Computed values

We ran r²SCAN on CaGe (Cmcm) and found that its plasma energy is 3.0 eV, its root mean square Fermi speed is 0.51 ×10⁶ m/s, its coupling weighted logarithmic mean phonon energy is 16 meV, its coupling weighted root mean square phonon energy is 19 meV, its lambda times mean square phonon energy is 95 meV² and its phonon energy below which half of lambda lies is 18 meV.
When BaRh2Sn2 (I4/mmm) is calculated with r²SCAN, the plasma energy is 3.5 eV, the root mean square Fermi speed is 0.59 ×10⁶ m/s, the states of both spins at Fermi level is 0.31 per eV per atom, the electron phonon coupling lambda is 0.25, the transport electron phonon coupling is 0.25 and the phonon energy below which half of the transport coupling lies is 8.1 meV.
When V4Al3 (I4/mmm) is calculated with r²SCAN, the plasma energy is 4.0 eV, the root mean square Fermi speed is 0.41 ×10⁶ m/s, the coupling weighted logarithmic mean phonon energy is 28 meV, the coupling weighted root mean square phonon energy is 30 meV, the lambda times mean square phonon energy is 280 meV² and the phonon energy below which half of lambda lies is 30 meV.
When CoPt8 (I4/mmm, tetragonal) is calculated with GGA-PBEsol, the plasma energy (carriers by spin, majority) is 4.9 eV, the states at Fermi level (carriers by spin, majority) is 0.53 per eV per atom, the electron phonon coupling lambda (carriers by spin, majority) is 0.30, the transport electron phonon coupling (carriers by spin, majority) is 0.30, the plasma energy (carriers by spin, minority) is 4.2 eV and the states at Fermi level (carriers by spin, minority) is 1.02 per eV per atom.
We ran r²SCAN on Nb5Cu4Si4 (I4/m) and found that its plasma energy (a) is 2.4 eV and its plasma energy (c) is 2.8 eV.
When NiAs-type chromium(II) telluride (P63/mmc, hexagonal) is calculated with GGA-PBEsol, the plasma energy (carriers by spin, majority) is 3.7 eV, the states at Fermi level (carriers by spin, majority) is 0.58 per eV per atom, the electron phonon coupling lambda (carriers by spin, majority) is 0.69, the transport electron phonon coupling (carriers by spin, majority) is 0.77, the plasma energy (carriers by spin, minority) is 2.3 eV and the states at Fermi level (carriers by spin, minority) is 0.22 per eV per atom.
We ran r²SCAN on BaIr2B2 (I4/mmm, tetragonal) and found that its plasma energy (a) is 3.5 eV and its plasma energy (c) is 2.6 eV.
We ran r²SCAN on CaMgAu5 (I-4m2, tetragonal) and found that its plasma energy (a) is 5.3 eV and its plasma energy (c) is 5.0 eV.
We ran GGA-PBEsol on ZrMnP (Pnma, orthorhombic) and found that its plasma energy (carriers by spin, majority) is 1.2 eV, its states at Fermi level (carriers by spin, majority) is 0.22 per eV per atom, its electron phonon coupling lambda (carriers by spin, majority) is 0.34, its transport electron phonon coupling (carriers by spin, majority) is 0.33, its plasma energy (carriers by spin, minority) is 1.6 eV and its states at Fermi level (carriers by spin, minority) is 0.26 per eV per atom.
We ran r²SCAN on ZrGa (I41/amd, tetragonal) and found that its plasma energy is 3.3 eV, its root mean square Fermi speed is 0.41 ×10⁶ m/s, its states of both spins at Fermi level is 0.46 per eV per atom, its electron phonon coupling lambda is 0.26, its transport electron phonon coupling is 0.30 and its phonon energy below which half of the transport coupling lies is 17 meV.
We ran r²SCAN on Zr3Cu4Si2 (P-62m, hexagonal) and found that its plasma energy is 2.1 eV, its root mean square Fermi speed is 0.25 ×10⁶ m/s, its coupling weighted logarithmic mean phonon energy is 20 meV, its coupling weighted root mean square phonon energy is 24 meV, its lambda times mean square phonon energy is 190 meV² and its phonon energy below which half of lambda lies is 19 meV.
When MoAl5 (P6322, hexagonal) is calculated with r²SCAN, the plasma energy is 3.8 eV, the root mean square Fermi speed is 0.72 ×10⁶ m/s, the states of both spins at Fermi level is 0.16 per eV per atom, the electron phonon coupling lambda is 0.16, the transport electron phonon coupling is 0.16 and the phonon energy below which half of the transport coupling lies is 29 meV.
We ran r²SCAN on VSiAs (P4/nmm, tetragonal) and found that its plasma energy is 1.9 eV, its root mean square Fermi speed is 0.36 ×10⁶ m/s, its coupling weighted logarithmic mean phonon energy is 24 meV, its coupling weighted root mean square phonon energy is 30 meV, its lambda times mean square phonon energy is 89 meV² and its phonon energy below which half of lambda lies is 24 meV.
When Zr6ON (R32, rhombohedral) is calculated with r²SCAN, the plasma energy is 2.0 eV, the root mean square Fermi speed is 0.19 ×10⁶ m/s, the coupling weighted logarithmic mean phonon energy is 20 meV, the coupling weighted root mean square phonon energy is 25 meV, the lambda times mean square phonon energy is 330 meV² and the phonon energy below which half of lambda lies is 20 meV.
When ordered TiGe0.25Si1.75 (I212121, orthorhombic) is calculated with r²SCAN, the plasma energy is 4.8 eV, the root mean square Fermi speed is 0.59 ×10⁶ m/s, the coupling weighted logarithmic mean phonon energy is 29 meV, the coupling weighted root mean square phonon energy is 33 meV, the lambda times mean square phonon energy is 330 meV² and the phonon energy below which half of lambda lies is 30 meV.
When ScZrSnC (P63mc, hexagonal) is calculated with r²SCAN, the plasma energy (a) is 4.4 eV and the plasma energy (c) is 1.0 eV.